Calculated properties

At the MACE-MPA-0 (machine-learned potential) level, Sr₂HfZrS₂O₄ (No. 87) shows a highest zone-centre vibration of the computed cell of 653.1 cm⁻¹.
At the PET-OMat-S (machine-learned potential) level, an ultrathin sheet of GeBiSbTe₄ (No. 160) (1 ML) (remark: doubtful: it includes the strain energy of another functional's geometry) shows a cleavage energy of 0.06 J/m².
At the DFT-PBEsol level, the (001) surface of Pt2Mo-type VNi2 (Immm) (15.0 Å film) shows a work function of 5.01 eV.
In experiments on InN (P63mc), the electron affinity is 5.8 eV (approximate). At the DFT-PBEsol level, the cubic indium nitride(110) surface (film 8.8 angstroms in thickness) shows an electron affinity of 4.80 eV.
According to PBE+D3(BJ), an ultrathin sheet of Ga₂TeSe (No. 156) (4-layer stack) (remark: doubtful) has an ionization energy of 5.36 eV.
At the DFT (r2SCAN) level, an ultrathin sheet of titanium disulfide shows an electron affinity of 5.78 eV.
According to r2SCAN+rVV10, the point defect Au_Ni (site 1 of 2) in Ni₃Fe (No. 139) (on 1 of 24 sublattice sites) has a density of states within about 0.4 eV of the Fermi level of 0.746 states/eV per atom, a spin polarisation near the Fermi level of -62.89 %, a net spin moment of the cell of 39.69 μB and a largest spin moment on one atom of 3.097 μB.
According to DFT (r2SCAN), Mg2Sc (P63/mmc) has a lattice constant a of 3.239 Å and a lattice constant c of 15.64 Å.
According to DFT-PBE, the (100) surface of HfSiSe (P4/nmm) (5.3 Å film) has a mean distance to the nearest neighbour of 2.629 Å, a distance between the film's outermost nuclei of 3.639 Å and a shortest distance between two atoms of 2.488 Å.
According to DFT-PBE, a (001) film of ZnSnO3 (about 12 Å thick) has an ionization energy of 7.95 eV.
According to hybrid DFT (HSE06), the point defect I_Se (next to 3 Bi) in a sheet of Bi₃SbSe₃Te₃ (on 1 of 6 sublattice sites) has a work function of 4.37 eV.
At the PET-MAD-S 1.6 (machine-learned potential) level, the (010) surface of ZrTiO4 (P21212) (10.3 Å film) shows a surface energy of 1.28 J/m².
According to DFT (r2SCAN), the (110) surface of chalcopyrite MgSiN2 (I-42d) (9.8 Å film) (remark: doubtful: it includes the strain energy of another functional's geometry) has a surface energy of 2.25 J/m².
According to DFT (r2SCAN), Zn₂ScInAl₂O₈ (No. 12) has an electron effective mass of 0.33 electron masses.
In the lab, bulk Bi (R-3m) shows a smallest direct gap of 0.01 eV (0 K, L-point gap of a semimetal, indirect band overlap). According to PBE+D3(BJ), the rhombohedral bismuth(0001) surface (film 7.8 angstroms in thickness) has a calculated band gap of 0.00 eV.
According to MACE-MPA-0 (machine-learned potential), the (001) surface of CoS2 (Pa-3) (10.8 Å film) has a surface energy of 0.43 J/m².
According to DFT-PBEsol, the point defect Zr_Hf (next to 2 C and 4 N) in Hf₃C₂N (No. 139) (on 1 of 15 sublattice sites) has a density of states within about 0.4 eV of the Fermi level of 0.200 states/eV per atom.
According to DFT (LDA), TiMoSi (No. 46) has a density of states within about 0.4 eV of the Fermi level of 0.766 states/eV per atom.
According to PBE+D3(BJ), Li₄H₃ZnN₃ (No. 44) (remark: doubtful: it includes the strain energy of another functional's geometry) has a formation energy of -0.63 eV per atom.
At the MACE-MPA-0 (machine-learned potential) level, the point defect V_Cu⁰ in Ni₄AgCuSn₂ (No. 166) (32-atom supercell, elemental reference states) shows a formation energy of 0.87 eV.
At the DFT-PBE level, the (110) surface of half-Heusler MnCoSb (F-43m) (8.2 Å film) shows a surface energy of 1.39 J/m².
According to DFT-PBEsol, the (11-20) surface of CSi3 (R3m) (5.1 Å film) has a density of states within about 0.2 eV of the Fermi level of 0.356 states/eV per atom.
At the PBE+D3(BJ) level, the point defect Liᵢ⁰ in CdI2-type hafnium disulfide (biaxially strained by -1% in the (0001) plane, supercell of 27 atoms, hafnium-rich) shows a formation energy of -1.88 eV.
According to revPBE, the (11-20) surface of CdMnTe2 (P-3m1) (4.1 Å film) has a magnetic moment of 1.25 μB per atom.